First-principles data

formula  symmetry  theory  formation energy from the elements [eV atom⁻¹]
Hf2V2Rh intermetallic  I4/mmm, no. 139  DFT (r2SCAN)  -0.39
YRhPd4  Cmmm  DFT (r2SCAN)  -0.46
KLaRhO3 (potassium lanthanum rhodium oxide)  C2/m, no. 12  DFT (r2SCAN)  -2.18
NaCu2O2 (sodium copper oxide)  Pnma, no. 62  r²SCAN+U  -1.06
HfZrCu2Ga2  P-6m2  DFT (r2SCAN)  -0.47
Cr3Rh4Si (chromium rhodium silicide)  I4/mmm, no. 139  DFT (r2SCAN)  -0.37
Ni5CuGa6  Cmmm  DFT (r2SCAN)  -0.30
Zn(BF4)2  C2/m, no. 12  r²SCAN+rVV10  -2.90
MnIr8  I4/mmm  DFT (r2SCAN)  -0.10
Y4Bi3Sb  P2/c  r²SCAN+rVV10  -1.21
TaMoB3 (tantalum molybdenum boride)  Cmcm, no. 63  DFT (r2SCAN)  -0.64
LiPd2S3 (lithium palladium sulfide)  R-3m, no. 166  r²SCAN+rVV10  -0.58
C6H3OP  Pnma, no. 62  r²SCAN+rVV10  0.43
Ti4AgIn5 intermetallic  P4/mmm, no. 123  DFT (r2SCAN)  -0.21
CaGaF5 (calcium gallium fluoride)  C2/c, no. 15  DFT (r2SCAN)  -3.48
Sm2Mn3Cu9P7 (samarium manganese copper phosphide)  P-6, no. 174  DFT (r2SCAN)  -0.58
La2RuInC (lanthanum ruthenium indium carbide)  P4/mmm, no. 123  DFT (r2SCAN)  -0.39
K5AgO (potassium silver oxide)  C2/c, no. 15  DFT (r2SCAN)  -0.44
Na4HfO4 (sodium hafnium oxide)  P-1, no. 2  DFT (r2SCAN)  -2.31
KHg(HF2)F4  P-1  DFT (r2SCAN)  -1.69
YbIr6Si4  P-6m2  DFT (r2SCAN)  -0.86
Ca3SbP  R3c  r²SCAN+rVV10  -1.25
HfAu4Al3 intermetallic  R-3m, no. 166  DFT (r2SCAN)  -0.41
Ti3Ir4Al8 intermetallic  Fm-3m, no. 225  DFT (r2SCAN)  -0.90
CsTlGe2F6  C2/c  DFT (r2SCAN)  -2.39
Na3Sr2OsO6  C2/m  DFT (r2SCAN)  -2.04
AgBeAsO4  I-4, no. 82  DFT (r2SCAN)  -1.60
YGeBi  Cmcm, no. 63  r²SCAN+rVV10  -0.68
CrAl5  R-3c  DFT (r2SCAN)  -0.08
La3RhBi intermetallic  Cmcm, no. 63  r²SCAN+rVV10  -0.84
Y2Pd2Si (yttrium palladium silicide)  C2/c, no. 15  DFT (r2SCAN)  -0.93
Fr2NaSbCl6  Fm-3m, no. 225  r²SCAN+rVV10  -1.85